Simulation summary

Calculations on trigonal Zn$_{2}$CdSe$_{3}$ [P3m1, No. 156] with PBE yield a Debye temperature Θ$_{D}$ from the average sound velocity of 229.4 K.
Calculations on monoclinic Pd$_{4}$GeSi$_{3}$ [Pm, No. 6] (cell parameters taken from Ni$_{4}$GeSi$_{3}$) with WC yield an electronic density of states near the Fermi level (within about 0.2 eV) of 0.182 states/eV per atom.
Calculations on cubic perovskite cesium cadmium fluoride [Pm$\bar{3}$m, No. 221] ((001) in-plane biaxial strain of -1%) with HSE06@PBE yield a computed direct gap E$_{g}$,dir of 6.696 eV.
With RPBE, we obtain for tetragonal AlCuNi [I4mm, No. 107] ((100) in-plane biaxial strain of -2%) an electronic density of states near the Fermi level (within about 0.2 eV) of 0.454 states/eV per atom and a mean Fermi velocity ⟨v$_{F}$⟩ of 6.525 10⁵ m/s.
With PBEsol, we obtain for monoclinic BST50 [Pm, No. 6] ((100) in-plane biaxial strain of -0.8%) an a of 4.008 Å, a unit cell dimension b of 3.899 Å, a unit cell dimension c of 7.849 Å, a density of 5.640 g/cm^3, a mean NN distance of 2.064 Å and a distance from titanium to the closest atom in its first coordination shell of 1.853 Å.
With WC, we obtain for rhombohedral BiSr$_{6}$Na$_{2}$SbO$_{12}$ [R$\bar{3}$, No. 148] a computed direct gap E$_{g}$,dir of 2.190 eV.
With PET-MAD-S 1.6 (machine-learned potential), we obtain for tetragonal Ni$_{2}$BaPAs [I4mm, No. 107] an atomic volume of 19.2 A^3/atom.
Calculations on an isolated sheet of Zr$_{2}$Se$_{3}$S (strained -3% along both in-plane axes) with MS2 yield an ionization potential of 5.71 eV.
With PBE+rVV10L, we obtain for an isolated sheet of GeSb$_{2}$Se$_{2}$Te$_{2}$ (remark: doubtful) an ionization potential of 5.63 eV.
With PBE, we obtain for monoclinic Ge$_{4}$S$_{3}$Se$_{5}$ [C2, No. 5] ((001) in-plane biaxial strain of +1%) (remark: doubtful) an average electron effective mass of 0.39 m0.
With PBE+D3, we obtain for MgZnPI [P3m1] an average electron effective mass of 0.19 m0.
With PBEsol, we obtain for cubic Sr$_{4}$SeS$_{3}$ [Pm$\bar{3}$m, No. 221] a density of 3.967 g/cm^3, a mean NN distance of 3.019 Å, an a of 6.037 Å and a mean distance between the strontium site and the 6 closest atoms of 3.019 Å.
Calculations on orthorhombic TiHfGe$_{2}$Si$_{2}$ [F222, No. 22] with PET-OMat-S (machine-learned potential) yield an atomic volume of 16.2 A^3/atom.
Calculations on tetragonal Zn$_{3}$SeTe$_{2}$ [I$\bar{4}$m2, No. 119] (+1.2% [001] uniaxial strain) with PBEsol (remark: without LO-TO splitting) yield a top zone-centre optical mode of 206 cm^-1.
Calculations on W2TiVO8 [Pmmm] with PET-OMat-S (machine-learned potential) (remark: doubtful: it relaxed to a cell whose proportions differ from the given one's by over 8%) yield an atomic volume of 11.5 A^3/atom.
Calculations on hexagonal YGdN$_{2}$ [P$\bar{6}$m2, No. 187] (under 5 GPa pressure) with AM05+U yield an atomic volume of 16.7 A^3/atom.